{"compound": "amorphous InGaZnO4", "system": "In atom (neighbours O at 2.13, 2.17, 2.19, 2.20 and 2.26 Å; H at 1.97 Å; nearest metal Zn at 3.14 Å; 1.97 Å from the defect) at an O vacancy holding one H (charge +1; as H on metal; the missing O was bonded to 3 In and 1 Ga; nearest metals In at 2.1 Å, In at 2.2 Å, Ga at 2.3 Å, In at 2.3 Å and Ga at 3.3 Å)", "method": "HSE06 on r2SCAN geometries", "remark": "such values missed their lab check, which had only other elements; a learned potential made the glass", "quadrupole coupling C_Q of ¹¹⁵In [MHz]": -115, "field-gradient asymmetry η": 0.18}